Computed values

[DFT-r2SCAN] YRh2Si2 (I4/mmm): density = 7.17 g/cm^3, energy relative to the most stable decomposition products = -102 meV/atom, E_coh = 6.05 eV atom⁻¹, density of states at the Fermi level = 0.44 per eV per atom
[r2SCAN+rVV10] Mg3CdS4 (I-42m, No. 121): density = 2.82 g/cm^3, energy relative to the most stable decomposition products = 43 meV/atom, E_coh = 3.81 eV atom⁻¹
[DFT-r2SCAN] AcBi3S6 (P21/m, No. 11): density = 6.52 g/cm^3, energy relative to the most stable decomposition products = 41 meV/atom, E_coh = 3.72 eV atom⁻¹
[DFT-r2SCAN] BaAg2GeTe4 (I222, No. 23): density = 5.86 g/cm^3, energy relative to the most stable decomposition products = 10 meV/atom, E_coh = 3.21 eV atom⁻¹, density of states at the Fermi level = 0.04 per eV per atom
[DFT-r2SCAN] Ba6IrPd2 (Pnnm, No. 58): density = 5.13 g/cm^3, energy relative to the most stable decomposition products = 17 meV/atom, E_coh = 3.43 eV atom⁻¹, density of states at the Fermi level = 0.64 per eV per atom
[r2SCAN+rVV10] perovskite NaZnF3: density = 4.24 g/cm^3, energy relative to the most stable decomposition products = -15 meV/atom, E_coh = 3.88 eV atom⁻¹
[r2SCAN+rVV10] AgCd2AlSe4 (I-42m, No. 121): density = 5.33 g/cm^3, energy relative to the most stable decomposition products = -1 meV/atom, E_coh = 3.26 eV atom⁻¹
[r2SCAN+rVV10] CsCdAuS2 (Cmme): density = 6.10 g/cm^3, energy relative to the most stable decomposition products = -15 meV/atom, E_coh = 3.29 eV atom⁻¹
[DFT-r2SCAN] Ca2Ga2GeO7 (P21, No. 4): density = 4.16 g/cm^3, energy relative to the most stable decomposition products = 23 meV/atom, E_coh = 5.29 eV atom⁻¹
[r2SCAN+rVV10] PbCd2Cl6 (P-31m): density = 4.42 g/cm^3, energy relative to the most stable decomposition products = 25 meV/atom, E_coh = 2.93 eV atom⁻¹
[DFT-r2SCAN] NbCuSi (P4/nmm, No. 129): density = 7.33 g/cm^3, energy relative to the most stable decomposition products = -31 meV/atom, E_coh = 5.52 eV atom⁻¹, density of states at the Fermi level = 0.15 per eV per atom
[rev-vdW-DF2] CdAlSbTe (Pmn21, No. 31): density = 5.02 g/cm^3, energy relative to the most stable decomposition products = 4 meV/atom